When ordered ReSe1.5Te0.5 in P3m1 is calculated with optB88-vdW, the magnetic moment is 0.0 μB per atom.
We ran DFT (PBEsol) on fcc nickel and found that its magnetic moment is 0.7 μB per atom. When it is measured, the saturation moment per atom is 0.616 μB (fcc, ground state, T = 0).